| Compound | Space group | Case | Theory | Result |
|---|---|---|---|---|
| Ba2TiSnO6 | P4/mmm | +1.5% biaxial (001) strain at constant perpendicular cell length | PET-OMat-S (machine-learned potential) | energy difference ΔE with respect to the unstrained lattice 6.536 meV per atom; mean in-plane stress σ∥ (positive = tensile) 4.822 GPa |
| Cd5HgSe6 | Cm | -1.2% axial strain in the [100] direction | SevenNet-l3i5+D3(BJ) (machine-learned potential) | energy difference ΔE with respect to the unstrained lattice 0.459 meV per atom; axial stress under uniaxial loading (tensile positive) -0.421 GPa |